According to r²SCAN+rVV10, CaCu₂S₂ (P3̄m1) has an incompressibility of 87 GPa.
At the r²SCAN level, HgCrO4 (P21/c) shows an elastic shear modulus of 15 GPa and a tensile modulus of 38 GPa.
According to r²SCAN, the C₅₁O(0001) surface (R3) (remark: may be polar) has a surface formation energy of 3.56 J m⁻².
According to r²SCAN+U, Ni9Rh2O12 (C2/m) has an elastic shear modulus of 96 GPa and a tensile modulus of 248 GPa.